DFT results

Crystal & Symmetry & Case & Functional & Remark & Result \\
\hline
ordered Sc$_{0.6}$In$_{0.2}$Al$_{0.2}$N (010) surface & No. 8 & film thickness 8.9 Å & r2SCAN & - & calculated smallest direct gap 1.980 eV \\
MgZn2O3 & I-4m2 & Al substituting for Mg, under -2.4% of biaxial strain in the (001) plane, 1 in 5 & PET-MAD-S 1.6 (machine-learned potential) & - & substitution energy -0.93 eV \\
ordered Sn$_{0.5}$Ge$_{0.5}$ & No. 166 & gallium on the tin site, 1 in every 14 substituted & r2SCAN & - & density of states within about 0.4 eV of the Fermi level 0.173 states/eV per atom \\
HfZrGe4Si2O16 & C2/m & - & r2SCAN & doubtful: it includes the strain energy of another functional's geometry & energy of mixing from HfGe2SiO8 and ZrGe2SiO8 in the P2/m structure 0.273 meV/atom \\